We ran r2SCAN on an O atom (bonded to 4 Zn at 1.93 to 2.08 Å) in gallium zinc oxide (amorphous, 1 Ga per 5 Zn) (quenched structure 7, no defects) (remark: such values missed their lab check; a learned potential made the glass) and found that its ¹⁷O quadrupole coupling constant (C_Q) is 3.97 MHz and its η (EFG) is 0.65. When La on Al's site next to La on Al's site in alpha-Al2O3 [R-3c] (charge +1, spin 1/2, about C1 symmetry, nucleus: La with 10 O at 2.15 to 3.01 Å, part of the defect, 4.11 Å from the atom with the most spin) is calculated with HSE06 (remark: the isotropic part lacks core polarization), the ¹³⁹La Fermi contact hyperfine coupling is 42.8 MHz and the anisotropic HF constant b of ¹³⁹La (defined by A∥ = a + 2b) is 52.6 MHz. We ran rev-vdW-DF2//r²SCAN+rVV10 on the reaction Hf(NMe2)* + 3 F* → Hf vacancy + HfF3(NMe2)(g) at a top Hf atom (originally bonded to 6 F; already out on the surface, 6.3 Å from its lattice site) on F-terminated m-HfO$_{2}$($\bar{1}$11) (18.3 F nm⁻²) (reconstructed surface, 1.31 nm² cell) (remark: not checked against measurements; includes a rearrangement of the surface; the surface has many rebuilt forms, and lower ones may exist; the surface is metastable, as it has a lower form) and found that its desorption energy of the volatile etch product is 2.17 eV. We ran HSE06 ΔSCF on r²SCAN+rVV10 geometries on a Si atom (in C3H9Si; bonded to 3 C, and to O of the surface) of reacted SiMe3Cl (split into C3H10OSi (with OH from the slab, with no bond to the surface) and Cl (on Ga)) on GaN(10$\bar{1}$0) with 1 ML of OH on Ga and 1 ML of H on N (1 ML = one per top-layer atom of that element) (adsorbate coverage of 1.01 per nm²) (remark: its lab check passed, but had no case like this; other products may be lower) and found that its Si 2p3/2 binding energy (referenced to the vacuum level of the adsorbate-free surface, calibrated to one measured line) is 105.36 eV.